{"formula": "the gas-phase protolysis Si(OCH3)4 + CH3SH → Si(OCH3)3(SCH3) + CH3OH", "xc": "ωB97X-D3(BJ)", "Si-S distance (new bond, first product) [angstrom]": 2.11, "Si-S Mayer BO (bond formed, product 1)": 1.18, "partial atomic charge (Hirshfeld) on Si in product 1 [e]": 0.47, "interatomic distance R(H-O) of the newly created bond in the second product [angstrom]": 0.96, "Mayer bond order of the new H-O bond in the second product": 0.98}